Computed values

* GdVO4 (I41/amd): DFT-r2SCAN Neel temperature 3.4 K, mean field temperature 5.0 K, Curie Weiss temperature -4.7 K, magnon bandwidth 0.40 meV, fastest magnon speed 0.14 km/s, slowest magnon speed 0.11 km/s; vs experimental value: Néel temperature = 2.49 K
* Ca2CuO2F2 (#139): DFT-r2SCAN Neel temperature 171 K, mean field temperature 377 K, Curie Weiss temperature -342 K, magnon bandwidth 567 meV, fastest magnon speed 160 km/s
* LiCa3FeO6 (#167): r²SCAN+U Neel temperature 25 K, mean field temperature 32 K, Curie Weiss temperature -20 K, magnon bandwidth 6.7 meV, fastest magnon speed 2.9 km/s, slowest magnon speed 2.1 km/s
* ZrVO4 (#14): r²SCAN+U Neel temperature 38 K, mean field temperature 59 K, Curie Weiss temperature 50 K, magnon bandwidth 58 meV, fastest magnon speed 3.6 km/s, slowest magnon speed 1.8 km/s